Formula  System  Functional  Remark  Result
methylated amorphous SiO<sub>2</sub> with 2.8 Si-CH<sub>3</sub>/nm² and 1.4 OH/nm² (model of SiOCH)  reaction [C2H3O2]* + RuCpEt(CO)2 → [C2H3O2]Ru(C5H5)Et(CO)* + CO (RuCpEt(CO)2 = dicarbonyl(cyclopentadienyl)(ethyl)ruthenium) at a full inhibitor layer of acetic acid (bound by AcOH + OH* → C2H3O2* + H2O; 0.7 per nm²), cell footprint 1.45 nm²  ωB97M-V//r2SCAN+rVV10  not checked against measurements; one patch of a glass that a learned potential made; the slab may have a lower form  ΔE, separated reactants → adsorbed products 1.01 eV; reaction energy including product desorption, relative to the separated reactants 1.24 eV
step in which adsorbed Rh(CH<sub>2</sub>CHCH<sub>2</sub>)(CO)<sub>2</sub> and adsorbed H react to give adsorbed Rh(CO)<sub>2</sub> and adsorbed CH<sub>3</sub>CHCH<sub>2</sub> on Rh(111)  -  rev-vdW-DF2  this method puts whole depositions too far uphill  ΔE<sub>rxn</sub> (species adsorbed separately) 0.21 eV
(0001) surface of β-Si<sub>3</sub>N<sub>4</sub> with 6.0 OH and 6.0 NH groups per square nanometre  reaction C3H9OSi* + H* → C3H10OSi at a full inhibitor layer of (dimethylamino)trimethylsilane (bound by SiMe3(NMe2) + H* → SiC3H9* + C2H7N; 2.0 per nm²), cell footprint 1.50 nm²  HSE06-D3(BJ)//r2SCAN+rVV10  r2SCAN+rVV10 missed its lab check on layers' densities and losses; the product isn't quite the equation's; the slab has a lower form  ΔE<sub>rxn</sub> to the separated products 4.49 eV
surface reaction SiI<sub>2</sub>CH<sub>3</sub>(a) → CH<sub>3</sub>(a) + SiI<sub>2</sub>(a) on ZrSi<sub>2</sub>(021) terminated by Si (cell with c < a < b)  -  rev-vdW-DF2  not checked against measurements  ΔE<sub>rxn</sub> (species adsorbed separately) -0.34 eV
amorphous HfO2 with 6.7 OH per nm²  reaction [C6H13S]* + HfCp(NMe2)3 → NMe2* + [C6H13S]Hf(C5H5)(NMe2)2 (HfCp(NMe2)3 = (cyclopentadienyl)tris(dimethylamido)hafnium) at a full inhibitor layer of hexanethiol (bound by HexSH + OH* → C6H13S* + H2O; 4.2 per nm²), less one molecule per cell,, 1.19 nm² cell  rev-vdW-DF2//r2SCAN+rVV10  not checked against measurements; one patch of a glass that a learned potential made  ΔE, separated reactants → adsorbed products -0.76 eV; reaction energy including product desorption, relative to the separated reactants 0.04 eV
SiIN(CH<sub>3</sub>)<sub>2</sub>(ads) → N(CH<sub>3</sub>)<sub>2</sub>(ads) + SiI(ads) on C54-phase TiSi<sub>2</sub>(111) with Si termination  -  RPBE//rev-vdW-DF2  not checked against measurements  ΔE<sub>rxn</sub> (species adsorbed separately) 0.25 eV
pristine Ru(0001)  reaction HfCl4 → HfCl3* + Cl* at a full inhibitor layer of iodoethane (bound by EtI → C2H4* + I* + ½ H2; 2.5 per nm²), cell footprint 1.57 nm²  r2SCAN+rVV10  not checked against measurements; the inhibitors move aside, over an unknown barrier  ΔE, separated reactants → adsorbed products -0.73 eV
Al(CH<sub>3</sub>)<sub>3</sub>Cl(a) + MoOCl<sub>3</sub>(a) → Al(CH<sub>3</sub>)<sub>2</sub>Cl(a) + MoO(CH<sub>3</sub>)Cl<sub>3</sub>(a) on a Mo(321) surface  -  RPBE//rev-vdW-DF2  this method puts whole depositions too far uphill  ΔE<sub>rxn</sub> (species adsorbed separately) -0.25 eV
SiCH₃* → CH₃* + Si* step on the Ni-terminated δ-Ni₂Si(100) slab (axes b < a < c)  -  RPBE//rev-vdW-DF2  not checked against measurements; the surface itself rearranges  ΔE<sub>rxn</sub> (species adsorbed separately) 0.49 eV
reaction Ti(N(CH3)2)3(Cp)* → Ti(N(CH3)2)3* + (Cp)* on Al-terminated Al3Ti(110)  -  RPBE//rev-vdW-DF2  this method puts whole depositions too far uphill  ΔE<sub>rxn</sub> (species adsorbed separately) -0.68 eV
step in which adsorbed CH<sub>3</sub>C(CH<sub>2</sub>)CH<sub>2</sub> and adsorbed O react to give adsorbed CH<sub>3</sub>C(CH)CH<sub>2</sub> and adsorbed OH on W(110)  -  rev-vdW-DF2  not checked against measurements  ΔE<sub>rxn</sub> (species adsorbed separately) 0.80 eV
CH<sub>3</sub>CH<sub>2</sub>CH<sub>2</sub>(ads) → CH<sub>3</sub>CHCH<sub>2</sub>(ads) + H(ads) on hexagonal MoSi<sub>2</sub>(10-11) (Si termination)  -  rev-vdW-DF2  not checked against measurements  ΔE<sub>rxn</sub> (species adsorbed separately) -0.17 eV
dimerized Si(100)-(2×1) with one terminal Si-Cl bond per dimer atom  etch step (*O)(*Si)(*SiCl)SiCl + Cl2(g) → (*Si)(*SiCl)SiCl2 + *OCl (Cl2 breaking the Si-O back bond; O inserted in one of its back bonds), computational cell spanning 1.18 nm² in the surface plane  rev-vdW-DF2//r2SCAN+rVV10  not checked against measurements  relative energy of the product (separated reactants = 0) 1.67 eV
pristine GaAs(001) c(4×4)β  reaction AsH3(g) → AsH2* + H* (dissociative adsorption) at the two atoms of one dimer (bare As and bare As), dimer at the centre of its block, simulation cell of 1.28 nm²  rev-vdW-DF2//r2SCAN+rVV10  not checked against measurements; other bonds change too  product energy referenced to the separated reactants 0.89 eV
elementary step cyclo[C(CHCH<sub>3</sub>)CHCHCHCH]* → cyclo[C(CHCH<sub>2</sub>)CHCHCHCH]* + H* on the Al/Ir-terminated IrAl(110) surface  -  rev-vdW-DF2  not checked against measurements  ΔE<sub>rxn</sub> (species adsorbed separately) -0.41 eV
*AlH(CH<sub>3</sub>)<sub>2</sub>F → *AlH(CH<sub>3</sub>)<sub>2</sub> + *F on Al<sub>3</sub>Ta(110) (Al-terminated)  -  RPBE//rev-vdW-DF2  this method puts whole depositions too far uphill  ΔE<sub>rxn</sub> (species adsorbed separately) 0.41 eV
CH<sub>2</sub>NC* → CH<sub>2</sub>* + CN* step on the Si-terminated IrSi(011) surface, indexed with b < a < c  -  rev-vdW-DF2  not checked against measurements  ΔE<sub>rxn</sub> (species adsorbed separately) 0.23 eV
the reaction Al(acac)(CH3)2* → Al(CH3)2* + acac* on Al/Co-terminated CoAl(110)  acac: acetylacetonate  rev-vdW-DF2  this method puts whole depositions too far uphill  ΔE<sub>rxn</sub> (species adsorbed separately) 0.75 eV
*SiClF → *SiF + *Cl on NbSi<sub>2</sub>(10-12) (Si-terminated)  -  RPBE//rev-vdW-DF2  not checked against measurements  ΔE<sub>rxn</sub> (species adsorbed separately) -0.62 eV
*CH<sub>3</sub>C(CH<sub>2</sub>)C(CH<sub>2</sub>)CH<sub>2</sub> → *CH<sub>2</sub>C(CH<sub>2</sub>)C(CH<sub>2</sub>)CH<sub>2</sub> + *H on RuAl(100) (Al-terminated)  -  optB88-vdW//rev-vdW-DF2  not checked against measurements  ΔE<sub>rxn</sub> (species adsorbed separately) -0.20 eV
a-TiO<sub>2</sub> (4.1 OH/nm²)  reaction O-H* + Hf(OtBu)4 → O-Hf(OtBu)3* + tBuOH (Hf(OtBu)4 = tetrakis(tert-butoxo)hafnium), cell footprint 1.46 nm²  HSE06-D3(BJ)//r2SCAN+rVV10  not checked against measurements; one patch of a glass that a learned potential made; the path is probably at a poor site  ΔE, separated reactants → adsorbed products -2.20 eV; reaction energy including product desorption, relative to the separated reactants -1.45 eV; reaction energy including product desorption, relative to the separated reactants, with the surface annealed -1.56 eV; reaction energy for desorption of the gaseous product 0.75 eV
hydroxylated monoclinic ZrO<sub>2</sub>(-111) with 4.5 bridging OH nm⁻²  reaction O-H* + HfCl4 → O-HfCl3* + HCl at a full inhibitor layer of acetylacetone (enol) (bound by Hacac + OH* → C5H7O2* + H2O; 3.0 per nm²), less one molecule per cell,, cell footprint 1.33 nm²  HSE06-D3(BJ)//r2SCAN+rVV10  not checked against measurements; the reference layer relaxed to a lower form  reaction energy including product desorption, relative to the separated reactants -1.44 eV
splitting of surface-bound Mo(NH<sub>3</sub>)Cl<sub>2</sub> into surface-bound Mo(NH<sub>3</sub>)Cl and one chlorine adatom on the (001) face of beta-Mo<sub>2</sub>N terminated by molybdenum and nitrogen  -  rev-vdW-DF2  this method puts whole depositions too far uphill  ΔE<sub>rxn</sub> (species adsorbed separately) 0.38 eV